Simulation summary

At the r²SCAN+rVV10 level, BaPtAs (#109) shows a ΔE_f of -1.11 eV/atom.
At the r²SCAN level, Li2MnPuSe4 (#10) shows a ΔE_f of -1.37 eV/atom.
At the r²SCAN level, V5B2P (#140) shows a ΔE_f of -0.93 eV/atom.
At the r²SCAN+rVV10 level, C16H14Cl2N2O2 (#14) shows a ΔE_f of -0.18 eV/atom.
According to r²SCAN+rVV10, Cs4TlBi3 (#25) has a ΔE_f of -0.46 eV/atom.
At the r²SCAN level, Pd2Ag5Au5 (#12) shows a ΔE_f of -0.10 eV/atom.
According to r²SCAN, HfCo2Au (#123) has a ΔE_f of -0.20 eV/atom.
According to r²SCAN+rVV10, K2AsS3 (#12) has a ΔE_f of -0.93 eV/atom.
At the r²SCAN+rVV10 level, K2AlBr5 (#107) shows a ΔE_f of -1.60 eV/atom.
At the r²SCAN+rVV10 level, Cs2Ce2Se3S (#156) shows a ΔE_f of -2.05 eV/atom.
At the r²SCAN level, BaAuIn2 (#63) shows a ΔE_f of -0.63 eV/atom.
According to r²SCAN+rVV10, RbSrScCl6 (#163) has a ΔE_f of -2.59 eV/atom.